Calculations on NiSn3 (Cmce) with DFT-r2SCAN yield a volume of 21.3 Å³ per atom.
With DFT-HSE06, we obtain for NbOCl2 (C2/c) a theoretical band gap of 1.92 eV.
Calculations on K2SnAs2 (Ibam) with DFT-r2SCAN yield an electronic permittivity by r2SCAN of 6.06.
Calculations on MnB4 (Pnnm, #58) (double counting: fixed, kelvin: 600) with PBEsol+DMFT at 600 K with a fixed double counting, paramagnetic yield a paramagnet's gap by DMFT of 0.0 eV, a mass enhancement by DMFT of 2.0, an electronic heat capacity coefficient γ by DMFT, per formula unit of 9.8 mJ/(mol K²), a paramagnet's largest lasting local moment along one axis by DMFT of 0.5 μB and a largest instantaneous local moment along one axis by DMFT of 1.80 μB.
Calculations on FeMgS2 (P4/mmm, #123) with DFT-r2SCAN yield a largest atomic moment of 3.38 μB and a magnetisation of 0.00 T.
Calculations on AgCuB2S4 (R3) with HSEsol yield a theoretical least direct gap of 3.01 eV and a density of 3.65 g/cm³.
Calculations on HeHg3 (P63/mmc, #194) with HSE06+D3 yield a density of 10.84 g/cm³.
With DFT-r2SCAN, we obtain for CdNiSb2 (P-3m1, #164) (no spin) a formation energy of -0.10 eV per atom.